Computed values

We ran PBEsol ΔSCF on r2SCAN+rVV10 geometries on a C atom (bonded to 2 O and C, and to O of the surface) of intact adsorbed acetic acid on pristine (1̄11) facet of m-HfO₂ (θ = 0.76 nm⁻²) (remark: its lab check passed, but had no case like this; at best metastable, as a reacted form is lower) and found that its core-level C 1s binding energy (from the vacuum level of the adsorbate-free surface, calibrated to one measured line) is 294.29 eV. When the removal of one hydrogen atom from an isolated BHF molecule to leave BF is calculated with PBE0-D3(BJ)//ωB97X-D3(BJ) (remark: not checked against measurements), the bond dissociation energy at 0 K is 2.24 eV.